Simulation summary

crystal  space group  system  functional  remark  substitution energy [eV]
MgSn4Te5  C2/m  Bi_Sn (site 2 of 2), 1 of 12 replaced  r²SCAN  doubtful: it includes the strain energy of another functional's geometry  0.7
triclinic CuWO4  P-1  Se substituting for W, 1 in 4  r²SCAN  not the ground state  7.7
Ti3NbN4  Pm-3m  Fe_Ti, 1 of 12 replaced  GGA-PBEsol  -  3.9
MnFeSi4  P4/mmm  Ga_Si (next to 4 Mn and 1 Si), 1 of 36 replaced  GGA-PBEsol  -  0.7
InGaB2P4  Amm2  Pb_In, 1 of 4 replaced  LDA  doubtful: it includes the strain energy of another functional's geometry  1.8
La3Sb  Pm-3m  Ga_Sb, 1 of 8 replaced  HSE  -  1.7
orthorhombic BeSiN2  -  Co_Si, 1 of 8 replaced  r²SCAN  -  6.1
Sn2Ge3C  P3m1  N substituting for C, 1 in 4  GGA-PBEsol  -  -1.0
ZrRuAl  P31m  Cd substituting for Al, 1 in 9  PET-OMAD-S (machine-learned potential)  -  1.2
Y3Ag2Al7  C2/m  Ni_Al (6-fold site), 1 of 21 replaced  GAM  doubtful: it includes the strain energy of another functional's geometry  -0.3
cuprite (Cu2O)  -  Te_Cu, 1 of 16 replaced  GGA-PBEsol  -  0.9
Ta4CuGa  I422  Ni_Cu, 1 of 4 replaced  r2SCAN-L  doubtful: it includes the strain energy of another functional's geometry  -0.6
CaMgNi2In4  Amm2  Ba substituting for Ca, 1 in 4  PET-MAD-S 1.6 (machine-learned potential)  -  0.7
MgTiF6  Fm-3m  Au substituting for Mg, 1 in 8  HSE  doubtful: it includes the strain energy of another functional's geometry  10.0
FeAl6  Cmcm  As_Fe, 1 of 4 replaced  GGA-PBEsol  -  2.9
MoO3-II  P21/m  Co substituting for Mo, 1 in 8  rVV10  -  7.3